Computed values

formula	symmetry	system	functional	remark	result	expt.
Co3NiP4	Pm	neutral P monovacancy (V_P) (next to 5 Co and 1 Ni), periodic cell with 32 atoms	r²SCAN	-	density of states within about 0.4 eV of the Fermi level 0.459 states/eV per atom	-
Pt2Ni3Cu2Al7	Amm2	-	r²SCAN	-	theoretical band gap 0.00 eV	-
Pd3Ni4Ge4	Imm2	Sb dopant on a Ge site (Sb_Ge) (9-fold site), 1 out of 12	PET-OMAD-S (machine-learned potential)	-	substitution energy 0.70 eV	-
Rb2PdBr4Cl2	I4/mmm	(101) surface, 5.9 Å film	r²SCAN	-	electron affinity 5.32 eV	-
theta-Al2Cu	I4/mcm	vanadium dopant on a Cu site, doped with 25% vanadium	LAK	-	density of states within about 0.4 eV of the Fermi level 0.483 states/eV per atom	-
Pb3SeTe2 (100) surface	Pmmn	slab thickness = 6.7 Å	LDA	doubtful: it includes the strain energy of another functional's geometry	surface energy 0.69 J/m2	-
In2Ga3Al2Sb7	Imm2	neutral Al interstitial, 28-atom cell	HSE	doubtful	net spin moment of the cell 0.500 μB; largest spin moment on one atom 0.090 μB	-
WMo3C4	Pmn21	neutral C vacancy (next to 4 Mo and 2 W), 32-atom cell	r²SCAN	-	density of states within about 0.4 eV of the Fermi level 0.257 states/eV per atom	-
Al3GaP2As2	I4/mmm	-	MACE-MPA-0 (machine-learned potential)	-	bulk modulus 94 GPa	-
Hf2CN	P4/nmm	(110) surface, 4.6 Å film	HSE	-	theoretical band gap 0.00 eV	-
rh-indium oxide	-	-	LAK	doubtful: it includes the strain energy of another functional's geometry	energy of formation -2.00 eV/atom	formation enthalpy = -925.92 kJ/mol (α, 298 K)
Nb2RhAu2 (110) surface	Immm	slab thickness = 9.3 Å	GGA-PBEsol	-	surface energy 1.87 J/m2	-
MgZnGaPN4	Pc	-	LDA	-	mean electron mass 0.33 m_e	-
NaAgZn2In2S6	Pm	-	PET-MAD-S 1.6 (machine-learned potential)	-	energy of formation -0.87 eV/atom	-
In2GaAlSe6 (001) surface	C2/c	slab thickness = 10.5 Å	r²SCAN	-	electron affinity 4.46 eV	-
Sr2ZrTiO6	C2/m	neutral Ti-on-Zr antisite defect (Ti_Zr), supercell size: 40 atoms, reference: pure elements	LDA	doubtful: it includes the strain energy of another functional's geometry	defect formation energy 1.15 eV	-
Fe2HfF8	I-42m	-	PBEsol+U	-	net moment 0.73 μB/atom	-
Zr2Ru3NiGe3	Amm2	-	r²SCAN	-	density of states within about 0.4 eV of the Fermi level 0.616 states/eV per atom; shear modulus (Hill average) 63.58 GPa; Young's modulus (Hill average) 171.7 GPa; Poisson's ratio (Hill average) 0.350; longitudinal speed of sound in a polycrystal 5.532 km/s; transverse speed of sound in a polycrystal 2.654 km/s	-
SrMgPd2 (10-10) surface	R-3m	slab thickness = 7.8 Å	GGA-PBEsol	-	work function 3.23 eV	-
Rb2InBiBr6	R3	Ba dopant on a Rb site (Ba_Rb) (site 1 of 2), 1 out of 6	GGA-PBEsol	doubtful: the moment doesn't fit the electron count, so bands are partly filled on this k-mesh	net spin moment of the cell 0.556 μB; largest spin moment on one atom 0.179 μB	-
Mg3Nb6O11	P-3m1	Zn substituting for Mg (4-fold site), 1 in 6	r²SCAN	-	substitution energy 2.59 eV	-
PtNi6AgAl8	Cmmm	neutral Ni vacancy (site 1 of 3), 32-atom cell	r²SCAN	-	mean outward shift of the defect site's first shell of neighbours -0.067 Å; largest shift of a host atom 0.188 Å	-
Cr4N (010) surface	Fdd2	slab thickness = 6.9 Å	LDA	doubtful: it includes the strain energy of another functional's geometry	surface energy 3.25 J/m2	-
hcp iron	-	substitutional Ru (Ru_Fe), 1 out of 36	r²SCAN	doubtful	net spin moment of the cell 90.11 μB	-
CoPt2Ni2Si4 (11-20) surface	P3m1	slab thickness = 3.9 Å	PET-OMat-S (machine-learned potential)	-	surface energy 1.35 J/m2	-
IrRhZn4Si2	-	slab cut parallel to the (11-20) plane, approx. thickness 8 Å, Ru instead of the outermost Ir	HSE	-	theoretical band gap 0.00 eV	-
AlSnO3	P-31m	-	HISS	-	mean electron mass 0.40 m_e	-
Zr6ZnN	P-1	Nb substituting for Zr (13-fold site), 1 in 18	HISS	-	density of states within about 0.4 eV of the Fermi level 0.545 states/eV per atom	-
Cu2AgNi3O6	C2/m	-	GGA-PBEsol	doubtful: it relaxed to a cell whose proportions differ from the given one's by over 8%	density of states within about 0.4 eV of the Fermi level 0.483 states/eV per atom; spin polarisation near the Fermi level 62.96 %; largest spin moment on one atom 0.714 μB; energy of mixing from CuNiO2 and AgNiO2 in the R-3m structure 10.35 meV/atom	-
Cd2ZnSSe2 (11-20) surface	P3m1	slab thickness = 10.3 Å	GGA-PBEsol	-	ionization energy 5.78 eV	-
benitoite-type BaSi4O9	-	-	DD-RSH-CAM	-	theoretical widest gap near the Fermi level 8.698 eV; theoretical gap between filled and empty levels 8.698 eV	-
PtPdZn4 (100) surface	C2/m	slab thickness = 4.1 Å	GGA-PBEsol	doubtful	work function 3.64 eV	-